According to r2SCAN+rVV10, the reaction AlMe2* → AlMe* + Me* (further dissociation; following AlMe3 → AlMe2* + Me*; the grafted Al is bonded to one N of the surface) on pristine TiN(100) surface (1.16 nm² simulation cell) (remark: its electronic state is in doubt; the saddle may be that of another motion) has a R(Al-C) in the transition-state geometry, bond broken of 3.65 Å and a νi(TS), lower bound of 109 1/cm.